DFT results

r2SCAN meta-GGA predicts that a regular O atom near the interface of HfO2/SiO2 on Si(001) (2.2 Å into the amorphous SiO2 from interface 4, the lower (001) face of Si against SiO2, total charge +1, reaction: H in a bond of the channel → H on the interface's O) (remark: one path at one site in one model; not checked against measurements) has a forward activation energy of 1.12 eV, an activation energy of the reverse reaction of 1.11 eV and an energy change of the reaction (products minus reactants) of 0.01 eV.